V4Mn2Fe3 in P-3m1; r2SCAN meta-GGA; μ_0M_s: 0.50 T; spin polarisation at the Fermi level: 34 %
Ce$_{2}$Hf$_{2}$O$_{5}$Se$_{2}$ in #139; r2SCAN meta-GGA; μ_0M_s: 0.12 T
intermetallic MnCo$_{2}$Zn$_{2}$ in #166; r2SCAN meta-GGA; μ_0M_s: 1.17 T; spin polarisation at the Fermi level: -23 %
lithium yttrium cobalt fluoride (LiYCoF$_{6}$) in #102; r²SCAN+U; μ_0M_s: 0.31 T